Compound & Case & Method & Remark & Thermodynamic charge-state transition energy (+1/0) from the valence band top of Si$_{0.25}$Ge$_{0.75}$ [eV] & Thermodynamic charge-state transition energy (0/-1) from the valence band top of Si$_{0.25}$Ge$_{0.75}$ [eV] & Thermodynamic charge-state transition energy (0/-2) from the valence band top of Si$_{0.25}$Ge$_{0.75}$ [eV] & Thermodynamic charge-state transition energy (-1/-2) from the valence band top of Si$_{0.25}$Ge$_{0.75}$ [eV] \\
\hline
Ge dangling bond (backed by two Si and one Ge) with N in place of the Ge near the interface of SiO2 on relaxed Si0.25Ge0.75(001) & in the Si$_{0.25}$Ge$_{0.75}$, 1.4 Å away from interface 1 & r2SCAN & one site in one model; one charge is only metastable; the same calculation in HSE06 missed its lab check & -1.63 & 0.71 & 0.71 & 0.71 \\